Relaxed structures from a DFT study of a free-standing (110) film of 6 cation layers cut from tetragonal (P42/nmc) ZrO2; indexed on a 3.6 × 3.6 × 5.2 Å cell, with 2 HCl taken up on each face per 26 Å² cell

They can include metastable forms, forms that only their symmetry keeps from distorting, and reference structures, such as a clean host or a free molecule. Many lattices were held, and may come from another functional. Learned potentials proposed many of the starting structures, and made any amorphous part.

A film (4 Cl, 4 H, 24 O and 12 Zr atoms), relaxed in r2SCAN+rVV10:
44
Lattice="5.0837 0 0 0 5.2038 0 0 0 32.1" pbc="T T F"
Cl 0.795 0.814 7.013
Cl 3.324 3.252 7.257
H 3.12 0.722 7.507
H 0.612 3.677 7.789
O 3.344 0.611 8.444
O 0.767 3.442 8.724
Zr 4.973 1.578 9.189
Zr 2.519 4.248 9.514
O 3.697 2.779 10.197
O 1.285 0.68 10.417
O 3.841 0.268 10.867
O 1.484 3.387 11.253
Zr 2.732 1.79 11.835
Zr 0.197 4.653 12.17
O 4 3.119 12.737
O 1.246 1.031 13.145
O 3.777 0.669 13.503
O 1.06 3.795 13.957
Zr 4.866 2.223 14.472
Zr 2.327 5.108 14.856
O 3.595 3.538 15.368
O 1.259 1.477 15.821
O 3.815 1.093 16.156
O 1.476 4.243 16.633
Zr 2.739 2.662 17.13
Zr 0.194 0.346 17.515
O 4.008 3.978 18.032
O 1.266 1.914 18.472
O 3.798 1.538 18.818
O 1.049 4.681 19.288
Zr 4.874 3.104 19.8
Zr 2.331 0.788 20.164
O 3.606 4.423 20.726
O 1.299 2.364 21.078
O 3.833 1.969 21.5
O 1.42 5.142 21.92
Zr 2.662 3.504 22.402
Zr 0.164 1.158 22.884
O 3.758 4.996 23.359
O 0.934 2.961 23.465
H 0.79 3.376 24.337
H 3.609 4.988 24.319
Cl 3.496 2.423 24.584
Cl 1.012 0.265 25.087
